{"formula": "rock-salt TaC", "case": "face: (1 1 1)", "xc": "DFT (PBEsol)", "area fraction of {111} facets in the Wulff shape [%]": 0.0}